First-principles data

Formula, Symmetry, Functional, Remark, Energy of formation [eV per atom]
TmCo2B2C, I4/mmm, r2SCAN, doubtful, -0.40